Ba3W2O9 (space group R-3c), +0.75% shear deformation between [1-100] and [0001]
functional: PET-OMAD-S (machine-learned potential)
energy relative to the unstrained cell: 0.030 meV/atom
shear stress: 0.092 GPa

ordered W0.5Mo0.5O3 (space group Fm-3m), biaxially strained by -1.2% in the (001) plane
functional: PET-OMAD-S (machine-learned potential)
energy relative to the unstrained cell: 7.936 meV/atom
mean in-plane stress, positive in tension: -7.983 GPa

GeSiN2O (space group Cm), biaxially strained by -2.4% in the (100) plane
functional: PBE
energy relative to the unstrained cell: 13.03 meV/atom
mean in-plane stress, positive in tension: -6.365 GPa

Ti6NbN7 (space group R-3m), -2.25% [0001] uniaxial strain
functional: PET-MAD-S 1.6 (machine-learned potential)
energy relative to the unstrained cell: 4.170 meV/atom
uniaxial stress, positive in tension: -6.175 GPa

β-Si3N4 (space group P6_3/m), biaxially strained by +2.25% in the (0001) plane
functional: PET-OMat-S (machine-learned potential)
energy relative to the unstrained cell: 17.22 meV/atom
mean in-plane stress, positive in tension: 11.24 GPa

SnGeSi10 (space group Cm), biaxially strained by -2.4% in the (010) plane
functional: MACE-MPA-0 (machine-learned potential)
energy relative to the unstrained cell: 12.93 meV/atom
mean in-plane stress, positive in tension: -3.981 GPa

Pd2Au2In3Sn (space group Amm2), +1.2% [001] uniaxial strain
functional: MACE-MPA-0 (machine-learned potential)
energy relative to the unstrained cell: 0.523 meV/atom
uniaxial stress, positive in tension: 0.680 GPa

Pb4Cd4S7Se (space group Cm), +2.4% uniaxial strain along [001], other dimensions held
functional: PBEsol
energy relative to the unstrained cell: 1.223 meV/atom
uniaxial stress, positive in tension: 0.707 GPa

V4CN3 (space group Pm-3m), -3.6% strain along the [001] axis, no transverse cell relaxation
functional: PET-OMat-S (machine-learned potential)
energy relative to the unstrained cell: 24.72 meV/atom
uniaxial stress, positive in tension: -26.45 GPa

ordered NiGe0.125Si0.875 (space group Pm), +3.6% [001] uniaxial strain
functional: PBEsol
remark: doubtful: it includes the strain energy of another functional's geometry
energy relative to the unstrained cell: 10.26 meV/atom

ZrTa3Nb4N8 (space group P3m1), biaxially strained by +0.5% in the (0001) plane
functional: PET-MAD-S 1.6 (machine-learned potential)
energy relative to the unstrained cell: 1.024 meV/atom
mean in-plane stress, positive in tension: 2.997 GPa

HfSnS3O (space group Cm), +3.6% strain along the [010] axis, no transverse cell relaxation
functional: PET-OMat-S (machine-learned potential)
energy relative to the unstrained cell: 10.78 meV/atom
uniaxial stress, positive in tension: 4.298 GPa